{"compound": "ReAgF6", "space_group": "R-3", "method": "MACE-MPA-0 (machine-learned potential)", "lowest optical phonon at the zone centre (negative if imaginary) [cm⁻¹]": 64.88}
{"compound": "TeSe2", "space_group": "C2", "system": "-1.6% uniaxial strain along [010]", "method": "optPBE-vdW", "remark": "doubtful: it relaxed to a cell whose proportions differ from the given one's by over 8%", "lowest optical phonon at the zone centre (negative if imaginary) [cm⁻¹]": 98.28}
{"compound": "Zr3GeO8", "space_group": "I-42m", "system": "-2% biaxial strain in the (110) plane", "method": "DFT (r2SCAN)", "lowest optical phonon at the zone centre (negative if imaginary) [cm⁻¹]": 128.0, "mean electronic relative permittivity": 4.789, "long-wavelength refractive index (mean over directions)": 2.188}
{"compound": "ZnCd4SSe4", "space_group": "Imm2", "method": "DFT (r2SCAN)", "lowest optical phonon at the zone centre (negative if imaginary) [cm⁻¹]": 34.37}
{"compound": "cinnabar-type HgTe", "system": "+2% biaxial strain in the (11-20) plane", "method": "PET-OMAD-S (machine-learned potential)", "lowest optical phonon at the zone centre (negative if imaginary) [cm⁻¹]": 17.82}
{"compound": "LiSr2AgO4", "space_group": "P4/mmm", "system": "+1.5% uniaxial strain along [001]", "method": "HSEsol", "lowest optical phonon at the zone centre (negative if imaginary) [cm⁻¹]": 97.50}
{"compound": "Mg5SSeTe3", "space_group": "R3m", "system": "+1.6% uniaxial strain along [0001]", "method": "DFT (r2SCAN)", "lowest optical phonon at the zone centre (negative if imaginary) [cm⁻¹]": 29.88, "mean electronic relative permittivity": 4.669, "long-wavelength refractive index (mean over directions)": 2.161, "birefringence (extraordinary less ordinary index)": -0.004}
{"compound": "TaIrCoNi", "space_group": "I-4m2", "method": "hybrid DFT (HSE06)", "lowest optical phonon at the zone centre (negative if imaginary) [cm⁻¹]": -74.04}
{"compound": "CsZnP", "space_group": "P-6m2", "method": "PET-OMat-S+D3(BJ) (machine-learned potential)", "lowest optical phonon at the zone centre (negative if imaginary) [cm⁻¹]": 60.41, "mean lattice thermal conductivity at 300 K [W/(m K)]": 3.566, "lattice thermal conductivity across the c axis at 300 K [W/(m K)]": 4.596, "lattice thermal conductivity along the c axis at 300 K [W/(m K)]": 1.507, "mean lattice thermal conductivity at 300 K with a single isotope of each element [W/(m K)]": 3.691}
{"compound": "TaNb6Au", "space_group": "Pm-3", "method": "hybrid DFT (HSE06)", "lowest optical phonon at the zone centre (negative if imaginary) [cm⁻¹]": 99.50}
{"compound": "Ag2IrNiCu2Al2", "space_group": "P-4m2", "method": "DFT (PBEsol)", "lowest optical phonon at the zone centre (negative if imaginary) [cm⁻¹]": 86.48, "resistivity from phonons at 300 K (in the basal plane) [μΩ cm]": 10.90, "resistivity from phonons at 300 K (along c) [μΩ cm]": 6.362, "electron-phonon coupling constant λ": 0.227, "electrons' mean free path at 300 K [nm]": 13.97}
{"compound": "In3AsS2", "space_group": "Immm", "system": "on the lattice of Sc3AsS2", "method": "SevenNet-0 (machine-learned potential)", "lowest optical phonon at the zone centre (negative if imaginary) [cm⁻¹]": -25.69}
{"compound": "BaSrPb4Te6", "space_group": "C2/m", "system": "-1.2% uniaxial strain along [010]", "method": "DFT (PBEsol)", "lowest optical phonon at the zone centre (negative if imaginary) [cm⁻¹]": 32.66}
{"compound": "Ga4CO4", "space_group": "I-4", "method": "DFT (PBEsol)", "lowest optical phonon at the zone centre (negative if imaginary) [cm⁻¹]": 150.9, "mean electronic relative permittivity": 4.472, "long-wavelength refractive index (mean over directions)": 2.115, "birefringence (extraordinary less ordinary index)": 0.049}
{"compound": "ordered Cd0.5Hg0.5S", "space_group": "R3m", "system": "at 3 GPa", "method": "DFT (r2SCAN)", "lowest optical phonon at the zone centre (negative if imaginary) [cm⁻¹]": 15.63}
{"compound": "ScZrCdZn", "space_group": "P4mm", "method": "DFT (PBEsol)", "lowest optical phonon at the zone centre (negative if imaginary) [cm⁻¹]": 112.2, "resistivity from phonons at 300 K (in the basal plane) [μΩ cm]": 59.28, "resistivity from phonons at 300 K (along c) [μΩ cm]": 45.89, "electron-phonon coupling constant λ": 0.354, "electrons' mean free path at 300 K [nm]": 3.808}
{"compound": "ScIn2N3", "space_group": "P-3m1", "system": "-1% biaxial strain in the (0001) plane", "method": "DFT (PBEsol)", "lowest optical phonon at the zone centre (negative if imaginary) [cm⁻¹]": 109.0, "mean lattice thermal conductivity at 300 K [W/(m K)]": 12.29, "lattice thermal conductivity across the c axis at 300 K [W/(m K)]": 12.85, "lattice thermal conductivity along the c axis at 300 K [W/(m K)]": 11.18, "mean lattice thermal conductivity at 300 K with a single isotope of each element [W/(m K)]": 12.30}
{"compound": "RaTiO3", "space_group": "Pm-3m", "method": "DFT (r2SCAN)", "lowest optical phonon at the zone centre (negative if imaginary) [cm⁻¹]": -302.5, "mean electronic relative permittivity": 6.224, "long-wavelength refractive index (mean over directions)": 2.495, "birefringence (extraordinary less ordinary index)": 0.000}
{"compound": "Bi2OSe2", "space_group": "Cmc21", "method": "PET-OMat-S (machine-learned potential)", "lowest optical phonon at the zone centre (negative if imaginary) [cm⁻¹]": 34.44, "mean lattice thermal conductivity at 300 K [W/(m K)]": 0.733, "mean lattice thermal conductivity at 300 K with a single isotope of each element [W/(m K)]": 0.734}
{"compound": "IrRh", "space_group": "P-6m2", "method": "DFT (PBEsol)", "lowest optical phonon at the zone centre (negative if imaginary) [cm⁻¹]": 146.7, "resistivity from phonons at 300 K (in the basal plane) [μΩ cm]": 10.37, "resistivity from phonons at 300 K (along c) [μΩ cm]": 7.594, "electron-phonon coupling constant λ": 0.505, "electrons' mean free path at 300 K [nm]": 5.006}
{"compound": "Ca2Rh3Ni", "space_group": "R-3m", "system": "+2% uniaxial strain along [1-100]", "method": "PET-OMat-S (machine-learned potential)", "lowest optical phonon at the zone centre (negative if imaginary) [cm⁻¹]": 98.96}
{"compound": "Ta2NiPdAl2", "space_group": "C2/m", "method": "EAM (force field)", "remark": "doubtful: it relaxed to a cell whose proportions differ from the given one's by over 8%", "lowest optical phonon at the zone centre (negative if imaginary) [cm⁻¹]": -57.49}
{"compound": "rock-salt TiC", "space_group": "Fm-3m", "system": "-1.5% uniaxial strain along [001]", "method": "MEAM (force field)", "lowest optical phonon at the zone centre (negative if imaginary) [cm⁻¹]": 676.6}
{"compound": "Ni2C", "space_group": "I4/mcm", "method": "PET-OMat-S (machine-learned potential)", "lowest optical phonon at the zone centre (negative if imaginary) [cm⁻¹]": -116.1}
{"compound": "Li2CaPbBr6", "space_group": "R3", "method": "hybrid DFT (HSE06)", "lowest optical phonon at the zone centre (negative if imaginary) [cm⁻¹]": 42.56}
{"compound": "ordered Sn0.125Ge0.125Si0.75", "space_group": "Pmm2", "system": "+4.5% shear strain between [010] and [001]", "method": "hybrid DFT (HSE06)", "lowest optical phonon at the zone centre (negative if imaginary) [cm⁻¹]": 77.95}
{"compound": "RhNiAg4", "space_group": "Pmmm", "system": "on the lattice of RhPdAg4", "method": "DFT (r2SCAN)", "remark": "doubtful", "lowest optical phonon at the zone centre (negative if imaginary) [cm⁻¹]": 46.96}
{"compound": "In2Al3As3Bi2", "space_group": "Imm2", "system": "on the lattice of In2Al3As3Sb2", "method": "SevenNet-0 (machine-learned potential)", "lowest optical phonon at the zone centre (negative if imaginary) [cm⁻¹]": 24.57}
{"compound": "CaZnOS", "space_group": "P63mc", "method": "r2SCAN+D3(BJ)", "lowest optical phonon at the zone centre (negative if imaginary) [cm⁻¹]": 73.34, "mean electronic relative permittivity": 4.453, "long-wavelength refractive index (mean over directions)": 2.110, "birefringence (extraordinary less ordinary index)": -0.146}
{"compound": "Ag2SiSe3", "space_group": "P21/c", "system": "-1.2% uniaxial strain along [010]", "method": "DFT (r2SCAN)", "lowest optical phonon at the zone centre (negative if imaginary) [cm⁻¹]": 25.46}
{"compound": "Al6NP2As3", "space_group": "P3m1", "method": "DFT (r2SCAN)", "lowest optical phonon at the zone centre (negative if imaginary) [cm⁻¹]": 52.04}
{"compound": "Sr2Mn2OTe2F2", "space_group": "I4/mmm", "method": "CHGNet 0.3.0 (machine-learned potential)", "lowest optical phonon at the zone centre (negative if imaginary) [cm⁻¹]": 10.20}